monoclinic K₆Ti₂OS₆ (P2₁/c) by r²SCAN+rVV10 => average K Bader charge 0.82 e, average Ti Bader charge 1.89 e, average O Bader charge -1.24 e, average S Bader charge -1.25 e
orthorhombic CaAg₃In₂ (Cmcm) by r2SCAN meta-GGA => average Ca Bader charge 1.43 e, average Ag Bader charge -0.54 e, average In Bader charge 0.10 e
Sr2PdAuAl4 (Amm2) by r2SCAN meta-GGA => average Sr Bader charge 1.34 e, average Pd Bader charge -3.07 e, average Au Bader charge -3.27 e, average Al Bader charge 0.91 e
RbK2AgBr5 (Cmc21) by r²SCAN+rVV10 => average Rb Bader charge 0.84 e, average K Bader charge 0.85 e, average Ag Bader charge 0.63 e, average Br Bader charge -0.63 e
monoclinic Na₂UO₃ (C2/m) by r²SCAN+U => average Na Bader charge 0.87 e, average U Bader charge 2.45 e, average O Bader charge -1.40 e
chalcopyrite BeSiN₂ by r2SCAN meta-GGA => average Be Bader charge 1.73 e, average Si Bader charge 3.17 e, average N Bader charge -2.45 e
tetragonal Rb₂HgCl₂F₂ (I4/mmm) by r²SCAN+rVV10 => average Rb Bader charge 0.88 e, average Hg Bader charge 1.12 e, average Cl Bader charge -0.66 e, average F Bader charge -0.78 e
CaMg2Zn (Cmcm) by r2SCAN meta-GGA => average Ca Bader charge 1.30 e, average Mg Bader charge 0.60 e, average Zn Bader charge -2.50 e
tetragonal ZrRh₅Zn₂ (I4/mmm) by r2SCAN meta-GGA => average Zr Bader charge 1.77 e, average Rh Bader charge -0.52 e, average Zn Bader charge 0.41 e
orthorhombic C₁₀H₁₈AuClCuN₄O₄ (C222₁) by r²SCAN+rVV10 => average N Bader charge -1.26 e, average H Bader charge 0.07 e, average Cu Bader charge 1.18 e, average Au Bader charge 0.34 e, average C Bader charge 0.31 e, average O Bader charge -1.05 e
cubic Sc₃Al (Pm-3m) by r2SCAN meta-GGA => average Sc Bader charge 0.93 e, average Al Bader charge -2.37 e
orthorhombic Sc₆Mn₂In (Immm) by r2SCAN meta-GGA => average Sc Bader charge 1.13 e, average Mn Bader charge -2.19 e, average In Bader charge -2.43 e
rhombohedral Ca₃ScNi₈ (R3m) by r2SCAN meta-GGA => average Ca Bader charge 1.24 e, average Sc Bader charge 1.51 e, average Ni Bader charge -0.65 e
monoclinic C₈H₂₂I₆N₂Pb (P2₁/c) by r²SCAN+rVV10 => average N Bader charge -1.12 e, average H Bader charge 0.16 e, average Pb Bader charge 1.00 e, average C Bader charge 0.04 e, average I Bader charge -0.42 e
monoclinic CaNiCu₁₁ (C2/m) by r2SCAN meta-GGA => average Ca Bader charge 1.40 e, average Ni Bader charge -0.26 e, average Cu Bader charge -0.10 e
orthorhombic Mg₅In₆Bi (Immm) by r2SCAN meta-GGA => average Mg Bader charge 1.40 e, average In Bader charge -1.03 e, average Bi Bader charge -0.85 e
BaZnOTe (P63mc) by r²SCAN+rVV10 => average Ba Bader charge 1.50 e, average Zn Bader charge 0.78 e, average O Bader charge -1.37 e, average Te Bader charge -0.90 e
monoclinic K₃Sr₂AmO₆ (C2/m) by r2SCAN meta-GGA => average K Bader charge 0.81 e, average Sr Bader charge 1.56 e, average Am Bader charge 2.35 e, average O Bader charge -1.32 e
tetragonal NiCu₅Al₂ (P4/mmm) by r2SCAN meta-GGA => average Ni Bader charge -0.81 e, average Cu Bader charge -0.53 e, average Al Bader charge 1.73 e
triclinic Cr₂RuSe₄ (P-1) by r2SCAN meta-GGA => average Cr Bader charge 1.11 e, average Ru Bader charge 0.17 e, average Se Bader charge -0.60 e
tetragonal ZnFeSnO₄ (P4₁22) by r²SCAN+U => average Zn Bader charge 1.35 e, average Fe Bader charge 1.44 e, average Sn Bader charge 2.53 e, average O Bader charge -1.33 e
SrAu5 (R32) by r2SCAN meta-GGA => average Sr Bader charge 1.47 e, average Au Bader charge -0.29 e
monoclinic Nb₂PtS₅ (C2/m) by r2SCAN meta-GGA => average Pt Bader charge 0.20 e, average Nb Bader charge 1.75 e, average S Bader charge -0.74 e
Mg2MnSbO6 (P21/m) by r²SCAN+U => average Mg Bader charge 1.77 e, average Mn Bader charge 1.85 e, average Sb Bader charge 3.05 e, average O Bader charge -1.41 e